Computed values

* α-Bi$_2$Te$_3$, Mg interstitial defect: DD-RSH-CAM distance from the Mg atom to its nearest neighbour, Te (charge +2) 2.92 Å